Simulation summary

formula  space group  functional  remark  enthalpy of mixing ΔH_mix from the P21/m end members Sc3YN4 and In3YN4 [meV atom⁻¹]
ScIn5Y2N8  Pm, monoclinic  optB88-vdW  doubtful: it includes the strain energy of another functional's geometry  16.18